With r²SCAN, we obtain for BCMo2 (Cmcm, #63) a density of 8.63 g/cm³, an energy relative to competing phases of 63 meV per atom, a cohesive energy of the solid of 6.55 eV atom⁻¹ and a total density of states (TDOS) at E_F of 0.36 per eV per atom. In experiments on BCMo2 (Cmcm), the density is 8.74 g/cm³ (from unit cell).

Calculations on ThN (P4/nmm) with r²SCAN yield a density of 8.07 g/cm³, an energy relative to competing phases of 156 meV per atom, a cohesive energy of the solid of 6.94 eV atom⁻¹ and a total density of states (TDOS) at E_F of 0.46 per eV per atom. Experiment gives ThN (Fm-3m) a density of 11.9 g/cm³ and a cohesive energy of 1426 kJ/mol (heats of formation).

Calculations on Li3MgPt2 (Pmm2) with r2SCAN+rVV10 yield a density of 8.44 g/cm³, an energy relative to competing phases of 38 meV per atom, a cohesive energy of the solid of 3.69 eV atom⁻¹ and a total density of states (TDOS) at E_F of 0.28 per eV per atom.

Calculations on zinc-blende SrO (F-43m) with r2SCAN+U yield a density of 3.95 g/cm³. In experiments on SrO (rock-salt, Fm-3m), the density is 5.1 g/cm³.

With r²SCAN, we obtain for La2InH2 (I4/mmm) a density of 6.11 g/cm³, an energy relative to competing phases of -20 meV per atom, a cohesive energy of the solid of 3.71 eV atom⁻¹ and a total density of states (TDOS) at E_F of 0.31 per eV per atom.

With r²SCAN, we obtain for MgNb2O6 (Pbcn) a density of 4.97 g/cm³, an energy relative to competing phases of -57 meV per atom and a cohesive energy of the solid of 6.51 eV atom⁻¹. As measured, MgNb2O6 (Pbcn) has a density of 5.04 g/cm³ (columbite).

With r²SCAN, we obtain for CoK2O4 (Pnma, #62) a density of 2.96 g/cm³ and a cohesive energy of the solid of 3.74 eV atom⁻¹.

With r2SCAN+U, we obtain for MgTi5O10 (P21) a density of 3.79 g/cm³ and an energy relative to competing phases of -3 meV per atom.

With r²SCAN, we obtain for Mn15Ni16Pd (Fm-3m) a density of 7.82 g/cm³, an energy relative to competing phases of 17 meV per atom, a cohesive energy of the solid of 4.25 eV atom⁻¹ and a total density of states (TDOS) at E_F of 0.34 per eV per atom.

With r²SCAN, we obtain for GePd5Sc (P4/mmm, #123) a density of 9.67 g/cm³, an energy relative to competing phases of -35 meV per atom, a cohesive energy of the solid of 4.81 eV atom⁻¹ and a total density of states (TDOS) at E_F of 0.17 per eV per atom.

With r2SCAN+rVV10, we obtain for BrI2Rb3 (Immm, #71) a density of 3.57 g/cm³, an energy relative to competing phases of 8 meV per atom and a cohesive energy of the solid of 2.94 eV atom⁻¹.

With r²SCAN, we obtain for Cu2Gd2Tl (Cmmm, #65) a density of 9.75 g/cm³, an energy relative to competing phases of -5 meV per atom, a cohesive energy of the solid of 3.90 eV atom⁻¹ and a total density of states (TDOS) at E_F of 0.69 per eV per atom.

With r2SCAN+rVV10, we obtain for TlHo3Te2 (Immm) a density of 9.27 g/cm³, an energy relative to competing phases of -5 meV per atom and a total density of states (TDOS) at E_F of 0.22 per eV per atom.

With r²SCAN, we obtain for Ca2Li3 (Fdd2, #43) a density of 1.12 g/cm³, an energy relative to competing phases of 21 meV per atom, a cohesive energy of the solid of 1.78 eV atom⁻¹ and a total density of states (TDOS) at E_F of 0.70 per eV per atom.

Calculations on Cu7Pt2 (Cmcm, #63) with r²SCAN yield a density of 12.44 g/cm³, an energy relative to competing phases of 91 meV per atom, a cohesive energy of the solid of 4.34 eV atom⁻¹ and a total density of states (TDOS) at E_F of 0.37 per eV per atom.

Calculations on Au2BaGe2 (I4/mmm, #139) with r²SCAN yield a density of 9.83 g/cm³, an energy relative to competing phases of 14 meV per atom, a cohesive energy of the solid of 3.85 eV atom⁻¹ and a total density of states (TDOS) at E_F of 0.35 per eV per atom.

Calculations on InSbS (C2/m) with r2SCAN+rVV10 yield a density of 5.05 g/cm³, an energy relative to competing phases of 57 meV per atom and a cohesive energy of the solid of 3.27 eV atom⁻¹.

Calculations on CuKNa2O2 (I4mm, #107) (no spin) with r²SCAN yield a density of 2.98 g/cm³ and a cohesive energy of the solid of 3.33 eV atom⁻¹.

With r²SCAN, we obtain for Al2GeSe (I-42d) a density of 3.61 g/cm³, an energy relative to competing phases of 13 meV per atom and a cohesive energy of the solid of 3.84 eV atom⁻¹.

Calculations on bcc Ag (no spin) with r²SCAN yield a density of 10.29 g/cm³, a cohesive energy of the solid of 2.84 eV atom⁻¹ and a total density of states (TDOS) at E_F of 0.271 per eV per atom. In experiments on Ag (Fm-3m), the density is 10.5 g/cm³ (bulk) and the cohesive energy is 2.95 eV per atom (0 K).

With r²SCAN, we obtain for Al16Hf6Ni7 (Fm-3m, #225) a density of 7.45 g/cm³, an energy relative to competing phases of -40 meV per atom, a cohesive energy of the solid of 5.07 eV atom⁻¹ and a total density of states (TDOS) at E_F of 0.35 per eV per atom.

With r2SCAN+D4, we obtain for ordered GeTe0.875Se0.125 (R3m, #160) a density of 5.87 g/cm³ and an energy relative to competing phases of 29 meV per atom.

With r2SCAN+rVV10, we obtain for Ce3CuSi2 (Pnma, #62) a density of 6.92 g/cm³, an energy relative to competing phases of 20 meV per atom, a cohesive energy of the solid of 5.03 eV atom⁻¹ and a total density of states (TDOS) at E_F of 1.15 per eV per atom.

Calculations on ZnCr2O4 (Fd-3m) with r²SCAN yield a density of 5.39 g/cm³, an energy relative to competing phases of -58 meV per atom and a cohesive energy of the solid of 5.11 eV atom⁻¹. As measured, it has a density of 5.29 g/cm³ (298 K).